Calculated properties

When Rb$_2$CaSnCl$_5$Br [Amm2] is calculated with PET-OMat-S (machine-learned potential), the energy of formation is -1.9 eV/atom.